First-principles data

[PW6B95-D3(BJ)//ωB97X-D3(BJ)] gaseous Re(CH3O)Cl4 (remark: the singlet is spin-contaminated, so the true gap may be twice this; strong spin-orbit coupling is left out): singlet–triplet splitting E(S) − E(T) = 27.3 kJ mol⁻¹
[PBE0-D3(BJ)//ωB97X-D3(BJ)] gaseous Ru(OH)F5 (remark: the singlet is spin-contaminated, so the true gap may be twice this; spin-contaminated): singlet–triplet splitting E(S) − E(T) = 24.5 kJ mol⁻¹